DFT results

compound, symmetry, theory, density of states N(E) averaged over approximately EF ± 0.4 eV [states/eV per atom]
As2 Bi1 Sc4, P21/m, HSE06 hybrid DFT, 0.445
C1 N5 Ta5 W1, Pm, HISS, 0.094